Simulation summary

| Compound | Space group | System | Functional | Net spin moment of the cell [μB] | Largest spin moment on one atom [μB] |
|---|---|---|---|---|---|
| In₂P₂Ra | P6₃/mmc | neutral phosphorus self-interstitial (Pᵢ), 30-site supercell | SCAN0 | 1 | 0.257 |
| B3 AlP | - | vanadium-for-aluminum substitution, on 1 of 27 sublattice sites | r2SCAN+D3(BJ) | 2 | 1.790 |